Simulation summary

α-cristobalite SiO2(101) with 4.9 single silanols per nm², reaction O-Co(C5H5)* + NH3 → O-Co(NH2)* + CpH (co-reactant's ligand exchange; following O-H* + CoCp2 → O-Co(C5H5)* + CpH; the grafted Co is bonded to one O and one OH of the surface), 1.63 nm² cell / ωB97M-V//r2SCAN+rVV10 (remark: not checked against measurements; the reference surface isn't in its lowest form) / energy required to desorb the gaseous product: 0.49 eV